First-principles data

| Compound | Space group | System | Method | Remark | Lowest ω_opt(Γ) (< 0 if imaginary) [1/cm] |
|---|---|---|---|---|---|
| rhombohedral KNaSr2Br6 | R3 | - | MACE-MPA-0+D3(BJ) (machine-learned potential) | - | 42.66 |
| Mg2SiGeAs4 | I-4 | - | SG4 | - | 61.25 |
| tetragonal Mg2TiCd | P4/mmm | - | MACE-MPA-0 (machine-learned potential) | not the ground state | 130.0 |
| Rb2NaP | P63/mmc | - | DFT-PBEsol | - | 54.55 |
| rhombohedral antimony | - | +1% biaxial strain in (11-20), no Poisson relaxation | HSE12 | - | 135.8 |
| rocksalt indium phosphide | - | ε_biax = -1% in the (110) plane | DFT-HSE06 | - | 146.7 |
| tetragonal Mg2Zn2SeTe3 | P-4m2 | - | DFT (LDA) | - | 37.34 |
| tetragonal PdIn2 | P4/mmm | - | SevenNet-l3i5 (machine-learned potential) | - | 54.05 |